Computed values

formula & functional & smallest bond length between C of the adsorbate and Rh of the surface [Å] & d_C–H of the adsorbed species [Å] & d(C–C) in the adsorbate [Å] & d_C–O of the adsorbed species [Å] & d_O–H of the adsorbed species [Å] \\
\hline
CH$_3$COH(ads) on Rh(111) & rev-vdW-DF2 & 1.90 & 1.10 & 1.50 & 1.32 & 1.00 \\